First-principles data

Be3ZnS2Se2 [R3m] | DFT (r2SCAN) | lattice constant a: 3.636 Å | lattice constant c: 35.89 Å | density: 3.812 g/cm³ | mean distance to the nearest neighbour: 2.174 Å
GeF4 [I-43m, cubic], under 2 GPa | PBEsol+D3 | lowest optical phonon at the zone centre (negative if imaginary): 163.3 cm⁻¹
Sr3Ta2O8 [R-3m], on the lattice of Ba3Ta2O8 | DFT-PBEsol | calculated band gap: 3.75 eV
MgVO3 [Cmcm], -3% uniaxial strain along [001] | DFT-PBEsol | net moment: 0.20 μB/atom
CaRhP [P63/mmc] | hybrid DFT (HSE06) | density of states within about 0.2 eV of the Fermi level: 0.574 states/eV per atom
Mg2CuGaSe4 [I-42m, tetragonal] | PBEsol+D3 | calculated band gap: 0.96 eV
RbSrSb [P4/nmm, tetragonal] | PET-OMat-S (machine-learned potential) | bulk modulus: 15 GPa
ZrGeO4 [I41/amd, tetragonal] | DFT-PBEsol | static permittivity: 14.7
Ir4PtAl5 [P4/mmm] | DFT-PBEsol | elastic constant C33: 263.6 GPa | elastic constant C44: 118.5 GPa | Poisson's ratio (Hill average): 0.317 | longitudinal speed of sound in a polycrystal: 5.206 km/s | transverse speed of sound in a polycrystal: 2.694 km/s | elastic Debye temperature: 376.2 K
Be2Zn3CdSe2S2Te2 [P1, triclinic] | DFT-PBEsol | static permittivity: 10.4
MgScTa [P3m1, trigonal] | DFT (r2SCAN) | energy of formation: 0.16 eV/atom
ZnGeO3 [R-3c, rhombohedral] | DFT-PBEsol | shear modulus (Hill average): 36.53 GPa | Young's modulus (Hill average): 99.68 GPa | elastic constant C11: 238.6 GPa | elastic constant C12: 143.5 GPa | elastic constant C13: 71.99 GPa
MgCu2SnTe3Se [Cm, monoclinic] | vdW-DF3-opt1 | volume: 28.2 Å³/atom
Zr2PtPdSi2 [Pmn21, orthorhombic] | DFT (r2SCAN) (remark: without LO-TO splitting) | top optical phonon: 368 cm-1
BaPb3Se4 [Cmmm, orthorhombic] | DFT (r2SCAN) | energy of formation: -1.09 eV/atom
CaMg5P4 [P-3m1, trigonal], under biaxial strain of +2.4% in the (0001) plane, other dimensions fixed | DFT-PBEsol (remark: without LO-TO splitting) | top optical phonon: 333 cm-1
Sr2Cu2Ga [Immm] | BEEF-vdW | density of states within about 0.2 eV of the Fermi level: 0.600 states/eV per atom
HgZnTe2 [I-42d, tetragonal], under 1.5 GPa | DFT (r2SCAN) (remark: without LO-TO splitting) | top optical phonon: 189 cm-1
YZr2Rh3 [P4/mmm, tetragonal] | DFT-PBEsol | lowest optical phonon at the zone centre (negative if imaginary): 61.38 cm⁻¹
MoP2 [Cmc21, orthorhombic], uniaxial [100] strain of -1.5% | r²SCAN-L | density of states within about 0.2 eV of the Fermi level: 0.168 states/eV per atom | energy relative to the unstrained cell: 2.988 meV/atom | uniaxial stress, positive in tension: -4.113 GPa
double perovskite Sr2AlTaO6 [Fm-3m] | DFT (r2SCAN) | lowest optical phonon at the zone centre (negative if imaginary): 48.70 cm⁻¹ | mean electronic relative permittivity: 4.016 | long-wavelength refractive index (mean over directions): 2.004 | birefringence (extraordinary less ordinary index): 0.000
TiRu3O8 [Immm, orthorhombic] | GFN1-xTB (tight binding) | volume: 10.2 Å³/atom
B2NP [Pmn21, orthorhombic] | DFT (r2SCAN) | volume: 8.6 Å³/atom
Sc2Ag3 [I4/mmm, tetragonal], under 5 GPa | DFT-PBEsol | lowest optical phonon at the zone centre (negative if imaginary): 100.7 cm⁻¹